DFT results

formula  case  theory  remark  result
Ru(0001) with O adatoms occupying 25% of the hcp hollow sites in a (2×2) array  reaction aniline → C6H7N* (in which its C bonds to the surface's O), 1.01 nm² periodic slab, gas held at 10 Pa  transition-state theory on optB88-vdW//r2SCAN+rVV10  r2SCAN+rVV10 missed its lab check on sticking probabilities; the product can fall back, so it assumes a further step that takes 1 s; with estimated vibrations  log10 of the net turnover frequency in s⁻¹ at 150 °C, neglecting competing reactions -3.0; log10 of the net turnover frequency in s⁻¹ at 250 °C, neglecting competing reactions -2.5; log10 of the net turnover frequency in s⁻¹ at 350 °C, neglecting competing reactions -3.4; log10 of the net turnover frequency in s⁻¹ at 450 °C, neglecting competing reactions -4.9
amorphous Si3N4 with surface densities of 4.3 NH2 and 4.3 NH per nm²  reaction RuO4 → RuO4* (in which the surface's Si-N bond parts) at a full inhibitor layer of pivalic acid (bound by tBuCOOH + NH2* → C5H9O2* + NH3; 3.4 per nm²), less one molecule per cell,, 1.16 nm² periodic slab, gas held at 10 Pa  transition-state theory on r2SCAN+rVV10  not checked against measurements; from a constrained structure, not a true saddle; its edge-sharing tetrahedra may be unusually reactive; one patch of a glass that a learned potential made; the final products' energy is unknown; the slab has a lower form; with estimated vibrations  log10 of the net turnover frequency in s⁻¹ at 150 °C, neglecting competing reactions -69.5; log10 of the net turnover frequency in s⁻¹ at 250 °C, neglecting competing reactions -56.1; log10 of the net turnover frequency in s⁻¹ at 350 °C, neglecting competing reactions -46.9
bare W(110)  reaction 2 SiC4H11O3* → SiC4H10O3* + C4H10 + SiH2O3* at a full inhibitor layer of butyltrihydroxysilane (bound by Si(nBu)(OH)3 → SiC4H11O3* + ½ H2; 5.4 per nm²), 1.48 nm² cell  transition-state theory on r2SCAN+rVV10  this method missed its lab check on layers' densities and losses; other bonds change too; the products may lie far above their lowest places  log10 of the net turnover frequency in s⁻¹ at 150 °C, neglecting competing reactions -12.7; log10 of the net turnover frequency in s⁻¹ at 250 °C, neglecting competing reactions -7.6; log10 of the net turnover frequency in s⁻¹ at 350 °C, neglecting competing reactions -4.1; log10 of the net turnover frequency in s⁻¹ at 450 °C, neglecting competing reactions -1.6
amorphous SiO2 with 4.1×10¹⁴ OH/cm²  reaction O-[C3H9Si]* + Hf(OiPr)4 → O-Hf(OiPr)3* + [C3H9Si]OiPr (Hf(OiPr)4 = tetraisopropoxohafnium) at a full inhibitor layer of (dimethylamino)trimethylsilane (bound by SiMe3(NMe2) + H* → SiC3H9* + C2H7N; 2.8 per nm²), 1.45 nm² periodic slab, gas held at 10 Pa  transition-state theory on rev-vdW-DF2//r2SCAN+rVV10  not checked against measurements; an unconfirmed saddle; one patch of a glass that a learned potential made; the separated products may be too high; the slab has a lower form; with estimated vibrations  log10 of the net turnover frequency in s⁻¹ at 150 °C, neglecting competing reactions -25.6; log10 of the net turnover frequency in s⁻¹ at 250 °C, neglecting competing reactions -21.9; log10 of the net turnover frequency in s⁻¹ at 350 °C, neglecting competing reactions -19.4